Simulation summary

Compound & Symmetry & Case & Functional & Remark & Result \\
\hline
Pt2Pd4GeSi2 & P1 & neutral Ge-on-Si antisite (site 2 of 2), 27-atom cell, from the pure elements & PBEsol & - & defect formation enthalpy ΔH$_{f}$ 0.8 eV \\
stannite-type Cu$_{2}$HgGeS$_{4}$ & - & - & PBEsol & - & reflectivity R(λ = 589 nm) 30.89 %; refractive index at 589 nm 3.020; k at 589 nm 1.149; refractive index at 193 nm 2.194; k at 193 nm 1.739; optical absorption threshold at 10 per micron 1.407 eV \\
Ti4Ni7Ge6 & Im-3m & Mn substituting for Ni (6-fold site), 1 in 14 & vdW-DF3-opt1 & - & near-Fermi-level density of states (DOS, window half-width ≈ 0.4 eV) 0.814 states/eV per atom \\
CuIn$_{2}$AsTe$_{2}$ (100) & I$\bar{4}$m2, tetragonal & 4.4 Å thick & GAM & - & IP 4.3 eV \\
Cd$_{4}$HgSeTe$_{4}$ & Cm, monoclinic & - & PBEsol & doubtful: it relaxed to a cell whose proportions differ from the given one's by over 8%; without LO-TO splitting & highest optical phonon frequency at Γ 179 cm-1 \\
Cr2Rh3Pt4 & C2/m & (001) surface, 15.3 Å film & LDA & not the ground state & magnetic moment per atom 0.3 μB/atom \\
Pt$_{3}$Pd$_{3}$GeSi$_{2}$ & P3, trigonal & neutral vacant Pt site, relative to the pure elements, supercell of 27 atoms & BEEF-vdW & doubtful: it includes the strain energy of another functional's geometry & defect formation enthalpy ΔH$_{f}$ 1.2 eV \\
YInSe3 & P3m1 & - & rSCAN & - & theoretical VBM–CBM gap 1.0 eV \\
Ga$_{2}$AlP$_{2}$As & Pmm2, orthorhombic & neutral vacant Ga site (site 4 of 4), cell size N$_{atoms}$ = 24 & PBEsol & - & mean outward displacement of first-shell atoms from the defect site -0.111 angstrom; displacement d$_{max}$ of the most displaced host atom 0.155 angstrom \\
Ca$_{3}$Au$_{8}$Si$_{3}$ & P$\bar{1}$, triclinic & neutral vacant Si site (5-fold site), cell size N$_{atoms}$ = 28 & PBEsol & - & near-Fermi-level density of states (DOS, window half-width ≈ 0.4 eV) 0.347 states/eV per atom \\
Nb$_{9}$Bi$_{2}$S$_{16}$ & C2/m, monoclinic & far configuration & SevenNet-0 (machine-learned potential) & doubtful: it includes the strain energy of another functional's geometry & pair interaction energy (negative = attractive) -0.192 eV \\
Na2LaTlI6 & R3 & neutral I vacancy (site 2 of 2), 30-atom cell & MS2 & - & M$_{tot}$ per cell 1 Bohr magnetons; maximum local spin moment 0.198 Bohr magnetons \\
BaSrPd$_{2}$P$_{2}$ & P$\bar{3}$m1, trigonal & substitutional S impurity at the P site, 1 out of 8 & MS2 & doubtful & near-Fermi-level density of states (DOS, window half-width ≈ 0.4 eV) 0.417 states/eV per atom \\
YCu$_{4}$Ga$_{6}$ & P$\bar{6}$m2, hexagonal & substitutional Cd impurity at the Ga site (12-fold site), 1 out of 18 & PBEsol & - & energy of substitution 0.3 eV \\
Cr3Si-type Ti$_{3}$Pt & - & substitutional Ir impurity at the Pt site, 1 out of 8 & N12 & - & energy of substitution 0.2 eV \\
Li$_{2}$ScMnSe$_{4}$ & P2/m, monoclinic & - & PBEsol & - & near-Fermi-level density of states (DOS, window half-width ≈ 0.4 eV) 0.236 states/eV per atom; DOS spin polarization near E$_{F}$ 75.97 %; maximum local spin moment 3.751 Bohr magnetons \\
Y$_{3}$NbRu$_{4}$ (110) & P4/mmm, tetragonal & 11.6 Å thick & HISS & - & vacuum work function 3.6 eV \\
Co$_{3}$Se$_{4}$O$_{10}$Cl$_{2}$ & C2/m, monoclinic & - & vdW-DF2 & doubtful: the moment doesn't fit the electron count, so bands are partly filled on this k-mesh & maximum local spin moment 2.458 Bohr magnetons \\
TaPtIn & F$\bar{4}$3m, cubic & - & TASK & - & m$_{e}$* 0.24 m0 \\
Sc$_{8}$SiAs$_{3}$Te$_{4}$ & R$\bar{3}$m, rhombohedral & neutral antisite As on the Sc sublattice (next to 3 As and 3 Te), relative to the pure elements, supercell of 32 atoms & LDA & doubtful: it includes the strain energy of another functional's geometry & defect formation enthalpy ΔH$_{f}$ 3.4 eV \\
PdNiF$_{2}$ (11$\bar{2}$0) & R$\bar{3}$m, rhombohedral & 5.7 Å thick & BLYP & - & magnetic moment per atom 0.4 μB/atom \\
In$_{2}$TeS$_{4}$ (100) & I4/m, tetragonal & 14.5 Å thick & PBEsol+D3(BJ) & - & IP 6.0 eV \\
ScTiNi$_{4}$Al$_{2}$ & P4/mmm, tetragonal & substitutional Si impurity at the Al site (14-fold site), 1 out of 8 & LDA & - & near-Fermi-level density of states (DOS, window half-width ≈ 0.4 eV) 0.676 states/eV per atom \\
Ba3SrMg8 & R3m & - & LDA & - & near-Fermi-level density of states (DOS, window half-width ≈ 0.4 eV) 0.887 states/eV per atom \\
K$_{2}$SCl$_{6}$ (001) & C2/m, monoclinic & 11.1 Å thick & r²SCAN+D3(BJ) & - & IP 6.6 eV \\
Ba$_{2}$Zn$_{2}$SiSn (11$\bar{2}$0) & P$\bar{6}$m2, hexagonal & 9.0 Å thick & HISS & - & IP 3.4 eV \\
La$_{4}$Zn$_{2}$In (0001) & R$\bar{3}$m, rhombohedral & 8.4 Å thick & r²SCAN+SOC & - & E$_{surf}$ 0.7 J m⁻² \\
Y6AuAg5 & P2/m & La substituting for Y (14-fold site), 1 in 12 & r2SCAN & - & unit cell dimension a 5.122 angstrom; lattice constant b 7.291 angstrom; lattice parameter c 8.123 angstrom; average distance from the impurity site to the 14 nearest atoms 3.417 angstrom; change in cell volume per atom 1.376 % \\
La2AsTe & P4/mmm & - & AM05 & doubtful: it includes the strain energy of another functional's geometry & ΔE$_{f}$ -1.6 eV per atom \\
Al$_{3}$PAs$_{2}$ (100) & I$\bar{4}$m2, tetragonal & 4.0 Å thick & LDA & doubtful: it includes the strain energy of another functional's geometry & E$_{surf}$ 0.8 J m⁻² \\
SnCdS$_{2}$ & P$\bar{3}$m1, trigonal & - & HSE06 & - & theoretical VBM–CBM gap 0.7 eV \\
Cs$_{2}$KIrBr$_{6}$ & Fm$\bar{3}$m, cubic & substitutional Pd impurity at the Ir site, 1 out of 4 & HSE06 & - & theoretical largest energy gap near the Fermi level 0.781 eV; M$_{tot}$ per cell 1 Bohr magnetons; maximum local spin moment 0.493 Bohr magnetons \\